Simulation summary

O⁻ formation from gaseous PO(OH) by electron-induced ion-pair dissociation, leaving P(OH)⁺ by PBE0-D3(BJ)//ωB97X-D3(BJ) (remark: not checked against measurements) → thermodynamic threshold energy at 0 K 14.01 eV
the gas-phase dissociative ionization e⁻ + GeEtCl2 → GeEtCl + Cl⁺ + 2 e⁻ by B2GP-PLYP-D3(BJ)//ωB97X-D3(BJ) (remark: not checked against measurements) → thermodynamic threshold energy at 0 K 15.57 eV